tetragonal (P42/nmc) Hf0.5Zr0.5O2:Ba with Ba at a cation-site fraction of 3.12% and compensating V_O at an O-site fraction of 1.56%, film constrained in plane to the (001) net of the polar phase, biaxially strained by +2%, own lowest-energy orientation, alloy modeled by one Zr16Hf15BaO63 SQS
functional: r²SCAN+rVV10
remark: the tetragonal cell is distorted, and is tetragonal only on average
Q_Bader(Ba), mean: 1.56 e
Q_Bader(Hf), mean: 2.72 e
Q_Bader(Zr), mean: 2.69 e
Q_Bader(O), mean: -1.36 e

barium-doped HfO2, monoclinic P21/c polymorph, 3.12% cation-site substitution, 1.56% of O sites vacant as compensation, film constrained in plane to the (111) net of the polar phase, biaxially strained by +2%, own lowest-energy orientation, alloy modeled by one Hf31BaO63 SQS
functional: r²SCAN+rVV10
Q_Bader(Ba), mean: 1.52 e
Q_Bader(Hf), mean: 2.71 e
Q_Bader(O), mean: -1.36 e

tetragonal (P42/nmc) ZrO2:Ba with Ba at a cation-site fraction of 3.12% and compensating V_O at an O-site fraction of 1.56%, film constrained in plane to the (001) net of the polar phase, biaxially strained by -1%, own lowest-energy orientation, alloy modeled by one Zr31BaO63 SQS
functional: r²SCAN+rVV10
Q_Bader(Ba), mean: 1.53 e
Q_Bader(Zr), mean: 2.69 e
Q_Bader(O), mean: -1.35 e